{"compound": "Zr3PtNiAuZn3", "space_group": "P3, #143", "system": "Zr-site Hf (HfZr), 1 in 9", "method": "r²SCAN", "a-axis lattice constant [angstrom]": 7.128, "c-axis length [angstrom]": 3.460, "average distance from the impurity site to the 11 nearest atoms [angstrom]": 2.903, "ΔV_atom/V_atom [%]": -0.264}
{"compound": "Mg3SnSTe2Se", "space_group": "Cm, #8", "method": "HSE", "median of the optical transition energies [eV]": 4.527, "ΔH_mix relative to Mg3SnSSe3 (Cm) and Mg3SnSTe3 (Cm) [meV atom⁻¹]": 16.86}
{"compound": "SrPdTe", "space_group": "P-6m2", "system": "(11-20) surface, 6.9 Å film", "method": "HSE", "calculated band gap [eV]": 1.16}
{"compound": "SrLaPt2P2", "space_group": "P-3m1, #164", "method": "r2SCAN+SOC", "calculated band gap [eV]": 0.00}
{"compound": "Ti13Nb3", "space_group": "Amm2, #38", "method": "vdW-DF2", "density of states within about 0.4 eV of the Fermi energy [states/eV per atom]": 1.466}
{"compound": "PtSnTe", "space_group": "Pca21", "system": "(100) surface, 6.5 Å film", "method": "BEEF-vdW", "remark": "doubtful: it includes the strain energy of another functional's geometry", "surface energy σ [J/m2]": 0.72}
{"compound": "MgNb2Ir2", "space_group": "P4/mbm, #127", "method": "GGA-PBEsol", "bulk modulus [GPa]": 202}
{"compound": "CuIn5S4Se4", "space_group": "P-42m, #111", "method": "DD-r2SCANH", "calculated largest eigenvalue gap in the neighborhood of the Fermi level [eV]": 1.457, "calculated energy of the lowest unoccupied state relative to the highest occupied state [eV]": 1.457, "experiment": "CuIn5S4Se4 (phase not stated): band gap 1.3 eV (film, spray pyrolysis)"}
{"compound": "SrAgBiSe3", "space_group": "P21/m", "system": "Sn substituting for Bi, 1 in 4", "method": "r2SCAN+rVV10", "energy of substitution [eV]": 0.44}
{"compound": "WRh3", "space_group": "P6_3/mmc, #194", "system": "W-site Ir (IrW), 1 in 6", "method": "r2SCAN+rVV10", "density of states within about 0.4 eV of the Fermi energy [states/eV per atom]": 0.862}
{"compound": "Ag2ClBr", "space_group": "I-42d, #122", "system": "(110) face, 8.5 Å film", "method": "HSEsol", "calculated direct band gap [eV]": 2.821}
{"compound": "Ca2Pd2Ga", "space_group": "C2/c, #15", "system": "(010) face, 11.3 Å film", "method": "MACE-MPA-0 (machine-learned potential)", "surface energy σ [J/m2]": 0.86}
{"compound": "MnIr2Al3", "space_group": "P4/mmm", "method": "LDA", "density of states within about 0.4 eV of the Fermi energy [states/eV per atom]": 0.387, "spin polarization ratio near the Fermi energy [%]": -20.26, "maximum atom-resolved spin moment [μB]": 2.138}
{"compound": "GaAlSb2", "space_group": "I-42d, #122", "system": "Al-site Ti (TiAl), 1 in 10", "method": "GAM", "net spin magnetisation per cell [μB]": 1, "maximum atom-resolved spin moment [μB]": 0.964}
{"compound": "Ru3CuAl4", "space_group": "Pmmm", "method": "r2SCAN+SOC", "density of states within about 0.4 eV of the Fermi energy [states/eV per atom]": 0.279}
{"compound": "GaBP2", "space_group": "Pm, #6", "system": "neutral Ga antisite on the B site (GaB) (site 1 of 3), 24-atom cell, from the pure elements", "method": "LDA", "remark": "doubtful: it includes the strain energy of another functional's geometry", "energy of formation [eV]": -0.65}